TaWS2Se2 (space group R3m), Te(Se) defect (next to 3 W), 1-in-8 replacement / optB88-vdW (remark: doubtful: the average over energy may be far from the value at the Fermi level itself, and can even change the other way) / density of electronic states g(E) within roughly 0.4 eV on either side of the Fermi level 0.361 states/eV per atom
LiBa2RuO6 (space group Fm-3m), (110) face, 11.3 Å thick / DFT (PBEsol) / net magnetic moment μ 0.1 μ_B/atom
RuFeIr3 (space group C2/m) / PET-OMat-S (machine-learned potential) / arithmetic mean of the Voigt and Reuss shear moduli 138.3 GPa / Young's modulus (Voigt–Reuss–Hill average) 299.7 GPa / Poisson's ratio νH in the Hill approximation 0.083 / longitudinal acoustic velocity (polycrystalline average) 4.157 km/s / shear sound speed (polycrystalline) 2.802 km/s / Debye temperature from elastic constants 379.4 K
akimotoite (MgSiO3), Sn(Si) defect, 1-in-14 replacement / HSE06 hybrid DFT (remark: doubtful: the cell isn't fully relaxed) / substitution energy E_sub 4.6 eV
CrRh3 (space group Pm-3m), Pt(Rh) defect, doped with 16.7% platinum / vdW-DF2 / density of electronic states g(E) within roughly 0.4 eV on either side of the Fermi level 1.372 states/eV per atom / spin polarization near EF 30.52 % / net spin magnetisation per cell 3.942 μ_B / largest local magnetic moment (spin contribution) 2.897 μ_B
RbGaP (space group C2/m) / DD-RSH-CAM / theoretical widest band gap in the vicinity of the Fermi level 1.222 eV / theoretical HOMO-LUMO gap 1.222 eV
Cd4AsSe2I (space group I-42m), (100) surface, 6.2 Å film / r2SCAN meta-GGA / surface energy 0.4 J/m^2
Y4RuCu2Zn (space group R-3m), (11-20) surface, 4.9 Å film / r2SCAN+D3(BJ) (remark: doubtful: it includes the strain energy of another functional's geometry) / surface energy 1.3 J/m^2
KTlTe2 (space group I4/mcm) / B3PW91 / theoretical electronic band gap 1.2 eV
Pd3Sn2S2 (space group I213), V(Sn)^{0} defect, 28 atoms per supercell / r2SCAN meta-GGA (remark: doubtful: the cells may differ in a second way, such as a distortion that only some of them made, so their differences needn't come from the stated change) / density of electronic states g(E) within roughly 0.4 eV on either side of the Fermi level 0.328 states/eV per atom
HfPd8Al2 (space group Immm), (010) surface, 10.3 Å film / vdW-DF-cx / work function Φ 4.7 eV
Ti2Ir3Rh3 (space group P-6m2), V(Rh)^{0} defect, 24 atoms per supercell / r2SCAN+rVV10 / density of electronic states g(E) within roughly 0.4 eV on either side of the Fermi level 0.785 states/eV per atom
ScWF6 (space group Fm-3m), Nb substituting for W, 1 in 4 / r2SCAN meta-GGA (remark: doubtful: a missing or small moment may come from starting with too little spin, or none) / substitution energy E_sub -4.0 eV
Cu4Zn8Sn (space group C2/m) / r2SCAN+D3(BJ) / density of electronic states g(E) within roughly 0.4 eV on either side of the Fermi level 0.284 states/eV per atom
CaMnOS (space group Cmc21) / PBEsol+DMFT (remark: not the ground state) / largest long-lived d-shell local moment in the paramagnetic state 4.786 μ_B / highest instantaneous on-site magnetic moment of the d electrons 4.809 μ_B
CaMg2Cu2 (space group C2/m), Mg(Cu)^{0} defect, 45 atoms per supercell / r2SCAN meta-GGA / avg. 1NN radial relaxation around the defect (+ outward, − inward) 0.137 Å / maximum host-atom displacement 0.255 Å